First-principles data

Zr2TiAuO (P4/mmm) by DFT (r2SCAN) → states at the Fermi level 0.48 per eV per atom
Co3Si4 (C2/m, No. 12) by DFT (r2SCAN) → states at the Fermi level 0.59 per eV per atom
Ag2MgSc (Fm-3m, No. 225) by DFT (r2SCAN) → states at the Fermi level 0.61 per eV per atom
Au3Zr5 (P6_3/mcm, No. 193) by DFT (r2SCAN) → states at the Fermi level 0.85 per eV per atom
Sn2Pd2Ba (C2/m, No. 12) by DFT (r2SCAN) → states at the Fermi level 0.51 per eV per atom
RhTa3Ti2 (C2/m, No. 12) by DFT (r2SCAN) → states at the Fermi level 0.94 per eV per atom
TlSe-type InTe by r²SCAN+rVV10 → states at the Fermi level 0.024 per eV per atom
Pd4GeP (Pnma, No. 62) by DFT (r2SCAN) → states at the Fermi level 0.29 per eV per atom